formula, symmetry, case, method, remark, result, measured
NaLiCrO4, Cmcm, -, DFT (PBEsol), -, electron effective mass m* 5.44 m₀, -
ordered W0.25Mo0.75Te2, Pmm2, -, DFT-LDA, doubtful, directionally averaged hole effective mass (harmonic mean) 0.673 m₀, -
ordered Hf0.5Ti0.5O2, C2/m, "(100) surface, thickness t = 5.1 Å", DFT (PBEsol), -, IP 5.98 eV, -
2H-elemental silver, -, "(0001) surface, thickness t = 9.6 Å", MEAM (force field), -, surface energy per unit area 0.82 J m-2, Ag (Fm-3m): mean surface energy 1.14 J/m² (crystal-vapor)
Sc3AlGa4O12, R3, -, SevenNet-l3i5 (machine-learned potential), -, "polycrystalline shear modulus in the Voigt-Reuss-Hill approximation 75.49 GPa; Young's modulus (Voigt–Reuss–Hill average) 199.7 GPa; highest Gamma-point phonon wavenumber of the calculated cell 666.2 1/cm; mixing energy relative to AlGaO3 and ScGaO3 in the R-3 structure 18.68 meV atom⁻¹; Poisson's ratio (Hill) 0.323; speed of sound (longitudinal, polycrystalline) 7.619 km/s", -
ordered W0.5Mo0.5Se2, Pmmn, "two-dimensional structure, 2-layer slab", DFT-LDA, -, IP 5.31 eV, -
VPt3Se8, P-3m1, "two-dimensional structure, 1L", DFT-LDA, -, density of states within about 0.2 eV of the Fermi energy 0.312 states/eV per atom; degree of spin polarisation around EF 79.94 %; maximum atom-resolved spin moment 1.205 μB, -
MnP-type platinum monosilicide, -, "(001) surface, thickness t = 9.0 Å", DFT (PBE), -, work function Φ 4.79 eV, PtSi (Pnma): work function 4.97 eV
ordered Sc0.25In0.75N, P-43m, "arsenic replacing nitrogen (As_N), 1/16 substitution", SevenNet-0 (machine-learned potential), -, substitutional energy 1.46 eV, -
RhCuAl4, I422, "(100) surface, thickness t = 11.9 Å", DFT (PBEsol), -, density of states within about 0.2 eV of the Fermi energy 0.448 states/eV per atom, -
LaAu2, P6/mmm, "(10-11) surface, thickness t = 13.5 Å", r2SCAN meta-GGA, -, surface energy per unit area 0.80 J m-2, -
Cs2GeCl6 (caesium hexachlorogermanate), Fm-3m, "(111) surface, thickness t = 22.8 Å", LAK, -, IP 6.95 eV, -